Simulation summary

[SCAN+rVV10] triclinic C9H7P3 (space group P-1): theoretical energy gap = 1.44 eV
[GGA-PBEsol] Ba2OTe (space group P4/nmm), -2% biaxial strain in the (001) plane: average electron effective mass = 0.34 m₀
[MACE-MPA-0 (machine-learned potential)] tetragonal Pb2Cd3SeTe4 (space group I4mm): volume = 31.0 Å³/atom
[r²SCAN] hexagonal ZnPbSn4N2 (space group P-6m2) (remark: doubtful: it includes the strain energy of another functional's geometry): E_form = 0.39 eV/atom